Simulation summary

DFT-r2SCAN gives alpha-elemental boron (space group R-3m) a magnetic moment of 0.00 μB/atom.